Calculated properties

Task: estimate the PBEsol + Boltzmann transport with a constant relaxation time result for orthorhombic OsHfSi (Ima2) (r2SCAN-relaxed structure, c < a < b) (remark: the same calculation in r2SCAN missed its lab check on Hall coefficients for a constant mean free path; so anisotropic that a polycrystal's value can lie far from the mean).
Answer: ordinary weak-field Hall coefficient at 295 K (negative if electron-like) (field along a) 6.23 ×10⁻¹⁰ m³/C, ordinary weak-field Hall coefficient at 295 K (negative if electron-like) (field along b) 5.25 ×10⁻¹⁰ m³/C, ordinary weak-field Hall coefficient at 295 K (negative if electron-like) (field along c) -1.89 ×10⁻¹⁰ m³/C and ordinary weak-field Hall coefficient at 295 K (negative if electron-like) (averaged over directions) 3.20 ×10⁻¹⁰ m³/C

Q: What does LAK + Boltzmann transport with a constant relaxation time give for orthorhombic Pd₂NiTe₂ (Ibam) (r2SCAN-relaxed structure, c < a < b) (remark: the same calculation in r2SCAN missed its lab check on Hall coefficients for a constant mean free path; the mean Hall coefficient's sign depends on the scattering that is assumed)?
A: The ordinary weak-field Hall coefficient at 295 K (negative if electron-like) (field along a) is 7.09 ×10⁻¹⁰ m³/C, the ordinary weak-field Hall coefficient at 295 K (negative if electron-like) (field along b) is -2.09 ×10⁻¹⁰ m³/C, the ordinary weak-field Hall coefficient at 295 K (negative if electron-like) (field along c) is 1.23 ×10⁻¹⁰ m³/C and the ordinary weak-field Hall coefficient at 295 K (negative if electron-like) (averaged over directions) is 2.08 ×10⁻¹⁰ m³/C.

Task: estimate the r2SCAN + spin-orbit coupling + Boltzmann transport with a constant mean free path result for Li2CuSn2 (I41/amd) (r2SCAN structure) (remark: the same calculation in r2SCAN missed its lab check).
Answer: ordinary weak-field Hall coefficient at 295 K (negative if electron-like) (field along a) 6.35 ×10⁻¹⁰ m³/C, ordinary weak-field Hall coefficient at 295 K (negative if electron-like) (field along c) 2.11 ×10⁻¹⁰ m³/C and ordinary weak-field Hall coefficient at 295 K (negative if electron-like) (averaged over directions) 4.94 ×10⁻¹⁰ m³/C

Task: estimate the PBEsol + Boltzmann transport with a constant relaxation time result for Sc6Pb5 (Ibam) (r2SCAN structure, axes c < a < b) (remark: the same calculation in r2SCAN missed its lab check on Hall coefficients for a constant mean free path; a component's sign depends on the scattering that is assumed).
Answer: ordinary weak-field Hall coefficient at 295 K (negative if electron-like) (field along a) 11.2 ×10⁻¹⁰ m³/C, ordinary weak-field Hall coefficient at 295 K (negative if electron-like) (field along b) 13.1 ×10⁻¹⁰ m³/C, ordinary weak-field Hall coefficient at 295 K (negative if electron-like) (field along c) 1.04 ×10⁻¹⁰ m³/C and ordinary weak-field Hall coefficient at 295 K (negative if electron-like) (averaged over directions) 8.45 ×10⁻¹⁰ m³/C

Task: estimate the r2SCAN + Boltzmann transport with a constant mean free path result for B2 PdBe (Pm-3m) (r2SCAN structure) (remark: this method missed its lab check; the lattice has imaginary phonons at 295 K in one or more functionals; the mean Hall coefficient's sign depends on the scattering that is assumed).
Answer: ordinary weak-field Hall coefficient at 295 K (negative if electron-like) -0.744 ×10⁻¹⁰ m³/C

Q: What does LAK + Boltzmann transport with a constant mean free path give for beta-Mn-type Re₂Mo₃C (r2SCAN-relaxed structure) (remark: the same calculation in r2SCAN missed its lab check)?
A: The ordinary weak-field Hall coefficient at 295 K (negative if electron-like) is -0.222 ×10⁻¹⁰ m³/C.

Task: estimate the HSE06 + Boltzmann transport with a constant relaxation time result for BaAl2Ge2 (I4/mmm) (r2SCAN structure) (remark: the same calculation in r2SCAN missed its lab check on Hall coefficients for a constant mean free path).
Answer: ordinary weak-field Hall coefficient at 295 K (negative if electron-like) (field along a) 11.3 ×10⁻¹⁰ m³/C, ordinary weak-field Hall coefficient at 295 K (negative if electron-like) (field along c) -2.01 ×10⁻¹⁰ m³/C and ordinary weak-field Hall coefficient at 295 K (negative if electron-like) (averaged over directions) 6.87 ×10⁻¹⁰ m³/C

Task: estimate the PBEsol + Boltzmann transport with electron-phonon scattering result for CsCl-type BeRh (remark: the same calculation in r2SCAN missed its lab check on Hall coefficients for a constant mean free path).
Answer: ordinary weak-field Hall coefficient at 295 K (negative if electron-like) 1.26 ×10⁻¹⁰ m³/C and phonon-limited Hall mobility at 295 K 21 cm²/(V s)